DFT results

C at the Σ5(001) twist GB in fcc Ir, interstitial solute, 1.35×10¹⁴ atoms/cm² by PBEsol + Landauer transport (remark: the same calculation in r2SCAN missed its lab check on pure metals' clean boundaries; may not be converged) -> specific resistance added to the clean boundary's -0.003 fΩ m², specific resistance 0.597 fΩ m², mean electron reflection probability 54.9 %, Landauer conductance per area 0.9197 ×10¹⁵ S/m²